formula  symmetry  method  result
Ag2ZnMnO4  P2/m  Boltzmann equation in r2SCAN+U  share of the lattice thermal conductivity that is tunnelling between modes at 300 K by the Boltzmann equation in r2SCAN+U 2.00 %; mean width of the phonons, as a share of their frequency, in r2SCAN+U at 300 K 1.5 %
Sr2NiMoO6  I4/m  Boltzmann equation in r2SCAN+U  share of the lattice thermal conductivity that is tunnelling between modes at 300 K by the Boltzmann equation in r2SCAN+U 15.72 %; mean width of the phonons, as a share of their frequency, at 300 K by the Boltzmann equation in r2SCAN+U 3.50 %
VSbO5  C2/c  Boltzmann equation in r2SCAN+U  share of the lattice thermal conductivity that is tunnelling between modes at 300 K by the Boltzmann equation in r2SCAN+U 9.00 %; ratio of the best direction's lattice thermal conductivity to the worst's at 300 K by the Boltzmann equation in r2SCAN+U 1.83; lattice thermal conductivity in its worst direction at 300 K by the Boltzmann equation in r2SCAN+U 3.16 W/(m K); mean width of the phonons, as a share of their frequency, at 300 K by the Boltzmann equation in r2SCAN+U 2.50 %; mean lattice thermal conductivity in r2SCAN+U at 300 K 4.30 W/(m K)
alpha-CoV2O6  C2/m  Boltzmann equation in r2SCAN+U  share of the lattice thermal conductivity that is tunnelling between modes at 300 K by the Boltzmann equation in r2SCAN+U 9.94 %; mean width of the phonons, as a share of their frequency, at 300 K by the Boltzmann equation in r2SCAN+U 3.53 %
grattarolaite (Fe3O3(PO4))  -  Boltzmann equation in r2SCAN+U  share of the lattice thermal conductivity that is tunnelling between modes at 300 K by the Boltzmann equation in r2SCAN+U 9.23 %; mean width of the phonons, as a share of their frequency, at 300 K by the Boltzmann equation in r2SCAN+U 2.96 %
LiFePO4  Pnma  Boltzmann equation in r2SCAN+U  share of the lattice thermal conductivity that is tunnelling between modes at 300 K by the Boltzmann equation in r2SCAN+U 14.97 %; mean width of the phonons, as a share of their frequency, in r2SCAN+U at 300 K 4.7 %
Fe3P6O20  C222_1  Boltzmann equation in r2SCAN+U  share of the lattice thermal conductivity that is tunnelling between modes at 300 K by the Boltzmann equation in r2SCAN+U 54.67 %; mean width of the phonons, as a share of their frequency, in r2SCAN+U at 300 K 4.1 %
CdNi2O4  I4_1/amd  Boltzmann equation in r2SCAN+U  share of the lattice thermal conductivity that is tunnelling between modes at 300 K by the Boltzmann equation in r2SCAN+U 5.19 %; mean width of the phonons, as a share of their frequency, in r2SCAN+U at 300 K 1.7 %
Sr2MnSbO6  I4/m  Boltzmann equation in r2SCAN+U  share of the lattice thermal conductivity that is tunnelling between modes at 300 K by the Boltzmann equation in r2SCAN+U 8.83 %; mean width of the phonons, as a share of their frequency, at 300 K by the Boltzmann equation in r2SCAN+U 2.95 %
CuGeO3  R-3  Boltzmann equation in r2SCAN+U  share of the lattice thermal conductivity that is tunnelling between modes at 300 K by the Boltzmann equation in r2SCAN+U 13.00 %; mean width of the phonons, as a share of their frequency, at 300 K by the Boltzmann equation in r2SCAN+U 1.70 %
Co4InO8  F-43m  Boltzmann equation in r2SCAN+U  share of the lattice thermal conductivity that is tunnelling between modes at 300 K by the Boltzmann equation in r2SCAN+U 1.07 %; mean width of the phonons, as a share of their frequency, at 300 K by the Boltzmann equation in r2SCAN+U 0.67 %
NiO  Fm-3m  Boltzmann equation in r2SCAN+U  share of the lattice thermal conductivity that is tunnelling between modes at 300 K by the Boltzmann equation in r2SCAN+U 0.35 %; mean width of the phonons, as a share of their frequency, at 300 K by the Boltzmann equation in r2SCAN+U 1.29 %
Gd3Cu4P4O2  I4/mmm  Boltzmann equation in r2SCAN+U  share of the lattice thermal conductivity that is tunnelling between modes at 300 K by the Boltzmann equation in r2SCAN+U 3.32 %; mean width of the phonons, as a share of their frequency, at 300 K by the Boltzmann equation in r2SCAN+U 2.62 %
In2V2O7  C2/m  Boltzmann equation in r2SCAN+U  share of the lattice thermal conductivity that is tunnelling between modes at 300 K by the Boltzmann equation in r2SCAN+U 11.48 %; mean width of the phonons, as a share of their frequency, in r2SCAN+U at 300 K 3.7 %
YCr(BO3)2  R-3  Boltzmann equation in r2SCAN+U  share of the lattice thermal conductivity that is tunnelling between modes at 300 K by the Boltzmann equation in r2SCAN+U 2.51 %; mean width of the phonons, as a share of their frequency, at 300 K by the Boltzmann equation in r2SCAN+U 1.16 %
Ag2CrO2  P-3m1  Boltzmann equation in r2SCAN+U  share of the lattice thermal conductivity that is tunnelling between modes at 300 K by the Boltzmann equation in r2SCAN+U 0.72 %; mean width of the phonons, as a share of their frequency, at 300 K by the Boltzmann equation in r2SCAN+U 2.35 %
Li4NiSi2O7  Cc  Boltzmann equation in r2SCAN+U  share of the lattice thermal conductivity that is tunnelling between modes at 300 K by the Boltzmann equation in r2SCAN+U 12.43 %; mean width of the phonons, as a share of their frequency, in r2SCAN+U at 300 K 1.7 %
MoSi2O6  C2/c  Boltzmann equation in r2SCAN+U  share of the lattice thermal conductivity that is tunnelling between modes at 300 K by the Boltzmann equation in r2SCAN+U 9.35 %; mean width of the phonons, as a share of their frequency, in r2SCAN+U at 300 K 2.0 %
MgMnO3  R-3  Boltzmann equation in r2SCAN+U  share of the lattice thermal conductivity that is tunnelling between modes at 300 K by the Boltzmann equation in r2SCAN+U 1.37 %; mean width of the phonons, as a share of their frequency, in r2SCAN+U at 300 K 0.8 %
MgV2O5  Cmcm  Boltzmann equation in r2SCAN+U  share of the lattice thermal conductivity that is tunnelling between modes at 300 K by the Boltzmann equation in r2SCAN+U 6.81 %; mean width of the phonons, as a share of their frequency, at 300 K by the Boltzmann equation in r2SCAN+U 2.65 %
monoclinic Fe2(SO4)3  -  Boltzmann equation in r2SCAN+U  share of the lattice thermal conductivity that is tunnelling between modes at 300 K by the Boltzmann equation in r2SCAN+U 41.45 %; mean width of the phonons, as a share of their frequency, in r2SCAN+U at 300 K 3.7 %
MnSn2O6  P4_2/mnm  Boltzmann equation in r2SCAN+U  share of the lattice thermal conductivity that is tunnelling between modes at 300 K by the Boltzmann equation in r2SCAN+U 1.01 %; mean width of the phonons, as a share of their frequency, in r2SCAN+U at 300 K 0.8 %
Li2Co3O6  Cc  Boltzmann equation in r2SCAN+U+rVV10  share of the lattice thermal conductivity that is tunnelling between modes at 300 K by the Boltzmann equation in r2SCAN+U 7.62 %; mean width of the phonons, as a share of their frequency, at 300 K by the Boltzmann equation in r2SCAN+U 2.02 %